Simulation summary

| Crystal | Space group | Case | Functional | Remark | Result |
|---|---|---|---|---|---|
| GeSi2N4 | #11 | +0.5% uniaxial strain parallel to [001] | SevenNet-0 (machine-learned potential) | - | volume per atom 11 A^3/atom |
| ordered Na0.25Li0.75H | #47 | biaxial ε∥ = -1.5%, (100) plane | SevenNet-0+D3(BJ) (machine-learned potential) | - | volume per atom 8 A^3/atom |
| CrAgS2 | #160 | biaxial ε∥ = -1.5%, (0001) plane | DFT (PBEsol) | - | magnetic moment per atom 0.8 μ_B/atom |
| B11 ZrAg | P4/nmm | - | rev-vdW-DF2 | without LO-TO splitting | maximum zone-center phonon frequency (no LO-TO splitting) 207 1/cm |